First-principles data

| compound | space group | theory | formation energy [eV per atom] |
|---|---|---|---|
| orthorhombic TiSnO4 | Cmmm | HSE06 hybrid DFT | -2.41 |
| rhombohedral KHf4Se8 | R-3m | r2SCAN meta-GGA | -1.59 |
| tetragonal Sr5In3 | I4/mcm | r2SCAN meta-GGA | -0.45 |
| AgInGeS4 | I-4 | r²SCAN+rVV10 | -0.49 |